Simulation summary

1. Ge(111), with one F on each top Ge atom, etch step (*Ge)3GeF + H2O(g) → (*Ge)2GeF(OH) + *GeH (H2O breaking the Ge-Ge back bond), 1.25 nm² cell: ωB97M-V//r2SCAN+rVV10 (remark: not checked against measurements) adsorption energy before reaction (negative if bound) -0.59 eV, reaction energy (from the separated reactants to the product) 0.50 eV
2. Ti5Si3 (P6_3/mcm), Ge_i: RPBE on r2SCAN geometries (remark: not checked against measurements; it pushes an atom of Si off its site) solution energy (against bulk Ge) -0.08 eV